Simulation summary

With r2SCAN, we obtain for Sr$_{2}$CdP$_{2}$ (space group Cmc2$_{1}$, no. 36) a B$_{0}$ of 48 GPa.